Computed values

[r2SCAN meta-GGA] InGaZnO4 in a low-density amorphous state at 5.24 g/cm³, O atom (bonded to 1 In, 1 Ga and 1 Zn; 2.56 Å from the defect) at an O vacancy holding one H (charge -1; as H on metal; the missing O was bonded to 1 In, 1 Ga and 1 Zn; nearest metals In at 1.5 Å, Ga at 1.7 Å, Zn at 1.9 Å, Zn at 3.4 Å and Zn at 3.4 Å) (remark: such values missed their lab check; a learned potential made the glass; metals trap two of the electrons, and in HSE06 such forms are almost never as stable as charge +1): quadrupole coupling C_Q of ¹⁷O = 4.83 MHz, field-gradient asymmetry η = 0.41